Computed values

Formula; Space group; Functional; Remark; Result
double perovskite Sr2TmRuO6; -; r2SCAN meta-GGA; -; E_f -2.79 eV per atom
Sc2Zr5O13; R3; r2SCAN meta-GGA; -; bulk modulus K 211 GPa
ThPt2Ge2; P4/nmm; r2SCAN meta-GGA; -; atomic volume 19.1 Å3/atom
ilmenite-type LiAsO3; R-3; HSE06 hybrid DFT; without LO-TO splitting; highest optical phonon frequency at Γ 762 cm-1